HSE gives Mn₂GeTe₄ (P-4m2) a theoretical energy band gap of 0.68 eV.
r2SCAN+rVV10 predicts that Cu₃In₂Ga₃P₂S₆ (I-43m) has a theoretical energy band gap of 1.04 eV.
HSE predicts that NO₂ (P-1) has a theoretical energy band gap of 3.51 eV.
r2SCAN+U+rVV10 predicts that MnSnVO₆ (P2₁/c) has a theoretical energy band gap of 0.79 eV.
r²SCAN predicts that Sc₃Ti₅Ni₈ (Pm-3m) has a theoretical energy band gap of 0.00 eV.
GGA-PBEsol gives La3Ru7 (Pnma) a theoretical energy band gap of 0.00 eV.
HSE predicts that Be₃SiB₂ (P4₂/nmc) has a theoretical energy band gap of 0.35 eV.
r2SCAN+U predicts that CuCo₃O₄ (R-3m) has a theoretical energy band gap of 1.21 eV.